Q: What does r2SCAN meta-GGA give for tetragonal (P42/nmc) Hf0.5Zr0.5O2 with Ce on 12.5% of the cation sites (clamped to the polar phase's (111) plane at -2% biaxial strain, in its own lowest orientation, one quasi-random Hf14Zr14Ce4O64 cell) (remark: the same calculation in r2SCAN+rVV10 missed its lab check; the tetragonal cell is distorted, and is tetragonal only on average)?
A: The mean static permittivity (at fixed strain) is 32.4, the static permittivity normal to the film (at fixed strain, with its fourfold axis at about 55° to the film's normal) is 32.1, the lowest principal static permittivity (at fixed strain) is 19.1, the middle principal static permittivity (at fixed strain) is 36.8 and the highest principal static permittivity (at fixed strain) is 41.3.

Task: estimate the DFT (PBEsol) result for Y,F-codoped polar orthorhombic ZrO₂ (Pca2₁) with Y on 12.5% of cation sites and F on 6.25% of anion sites (stress-free, Zr₂₈Y₄O₆₀F₄ SQS supercell, one configuration).
Answer: mean static permittivity (at fixed strain) 25.0, static permittivity along the long axis a (at fixed strain) 21.8, static permittivity along b (at fixed strain) 26.5 and static permittivity along the polar axis c (at fixed strain) 26.8

Q: What does DFT-LDA give for monoclinic HfO₂, space group P21/c, doped with calcium (3.12% of cation sites) and containing 1.56% compensating oxygen vacancies (film constrained in plane to the (111) net of the polar phase, biaxially strained by +3%, own lowest-energy orientation, alloy modeled by one Hf₃₁CaO₆₃ SQS) (remark: not checked against measurements)?
A: The mean static permittivity (at fixed strain) is 18.3, the static permittivity normal to the film (at fixed strain, with its long axis at about 55° to the film's normal, its twofold axis at about 55° to the film's normal and the normal within its obtuse angle) is 18.8, the mean optical permittivity is 5.04, the lowest principal static permittivity (at fixed strain) is 15.1, the middle principal static permittivity (at fixed strain) is 19.4 and the highest principal static permittivity (at fixed strain) is 20.5.

Task: estimate the DFT (PBEsol) result for a perovskite superlattice with SrTiO₃ and SrHfO₃ layered parallel to the (111) plane (2 and 2 cation planes in turn, stress-free, space group Pc, pseudocubic axes a ≤ b ≤ c, single domain at 0 K and fixed strain) (remark: the same calculation in r2SCAN+rVV10 missed its lab check; omits the quantum motion that keeps real SrTiO3 non-polar).
Answer: mean static permittivity 117, static permittivity normal to the layers 70.2, static permittivity along a 110, static permittivity along b 120 and static permittivity along c 120

Q: What does r2SCAN+rVV10 give for polar orthorhombic (space group No. 29) ZrO₂ co-substituted with Y (6.25% of cation sites) and Gd (6.25% of cation sites) plus compensating O-site vacancies (3.12% of O sites) (stress-free, Zr₂₈Y₂Gd₂O₆₂ SQS supercell, one configuration) (remark: a more distorted form of the stress-free polar phase is lower)?
A: The mean static permittivity (at fixed strain) is 26.3, the static permittivity along the long axis a (at fixed strain) is 20.7, the static permittivity along b (at fixed strain) is 25.7 and the static permittivity along the polar axis c (at fixed strain) is 32.6.

Task: estimate the r2SCAN+rVV10 result for m-phase ZrO₂ (P21/c) containing aluminum at 12.5% and molybdenum at 6.25% of all cations (stress-free, Zr₂₆Al₄Mo₂O₆₄ SQS supercell, one configuration) (remark: the monoclinic phase is strongly distorted).
Answer: mean static permittivity (at fixed strain) 21.6, lowest principal static permittivity (at fixed strain) 16.2, middle principal static permittivity (at fixed strain) 21.9 and highest principal static permittivity (at fixed strain) 26.6

Task: estimate the DFT (PBEsol) result for a (001) superlattice of rutile TiO2 and SiO2 (3 and 1 cation planes in turn, stress-free, space group Amm2, the ideal rutile cell's axes a ≤ b, single domain at 0 K and fixed strain) (remark: the same calculation in r2SCAN+rVV10 missed its lab check; the cell is polar, so this may be a frozen ferroelectric's response; undoped rutile TiO2 comes out much too soft).
Answer: mean static permittivity 61.0, static permittivity normal to the layers 101, static permittivity along a 41.0, static permittivity along b 41.0 and static permittivity along c 101

Task: estimate the DFT-LDA result for a (110) superlattice of rutile TiO2 and ZrO2 (2 and 1 cation planes in turn, stress-free, space group P-1, the ideal rutile cell's axes a ≤ b, single domain at 0 K and fixed strain) (remark: the same calculation in r2SCAN+rVV10 missed its lab check; the rutile cell can't hold a distortion that may lower it; undoped rutile TiO2 comes out much too soft).
Answer: mean static permittivity 80.6, static permittivity normal to the layers 79.1, static permittivity along a 54.7, static permittivity along b 62.1 and static permittivity along c 125

Task: estimate the DFT (PBEsol) result for scandium-doped tetragonal Hf₀.₅Zr₀.₅O₂ (space group P42/nmc) with Sc on 6.25% of its cation sites and compensating vacancies on 1.56% of its O sites (film constrained in plane to the (111) net of the polar phase, biaxially strained by +1%, own lowest-energy orientation, alloy modeled by one Hf₁₅Zr₁₅Sc₂O₆₃ SQS) (remark: the same calculation in r2SCAN+rVV10 missed its lab check; the tetragonal cell is distorted, and is tetragonal only on average; functionals disagree widely).
Answer: mean static permittivity (at fixed strain) 41.7, static permittivity normal to the film (at fixed strain, with its fourfold axis at about 55° to the film's normal) 32.8, lowest principal static permittivity (at fixed strain) 20.3, middle principal static permittivity (at fixed strain) 40.6 and highest principal static permittivity (at fixed strain) 64.3

Q: What does r2SCAN+rVV10 give for o-Hf₀.₂₅Zr₀.₇₅O₂ (Pca2₁, polar) with 4.69% of O sites vacant and uncompensated (stress-free, Zr₂₄Hf₈O₆₁ SQS supercell, one configuration) (remark: not checked against measurements)?
A: The mean static permittivity (at fixed strain) is 24.0, the mean optical permittivity is 5.63, the static permittivity along the long axis a (at fixed strain) is 21.2, the static permittivity along b (at fixed strain) is 25.5 and the static permittivity along the polar axis c (at fixed strain) is 25.1.

Q: What does r2SCAN meta-GGA give for In/Ta co-substituted Pca2₁ ZrO₂ (In on 3.12% of cation sites, Ta on 3.12% of cation sites) (stress-free, Zr₃₀InTaO₆₄ SQS supercell, one configuration)?
A: The mean static permittivity (at fixed strain) is 25.9, the static permittivity along the long axis a (at fixed strain) is 21.9, the static permittivity along b (at fixed strain) is 28.2 and the static permittivity along the polar axis c (at fixed strain) is 27.7.

Task: estimate the r2SCAN+rVV10 result for monoclinic (P21/c) ZrO2 with La on 12.5% of the cation sites and compensating vacancies on 3.12% of the O sites, with the dopants clustered on neighbouring sites (Zr₂₈La₄O₆₂ supercell, cell shape and volume relaxed to zero stress) (remark: a more distorted form of the stress-free monoclinic phase is lower).
Answer: mean static permittivity (at fixed strain) 25.6, lowest principal static permittivity (at fixed strain) 20.4, middle principal static permittivity (at fixed strain) 23.3 and highest principal static permittivity (at fixed strain) 33.1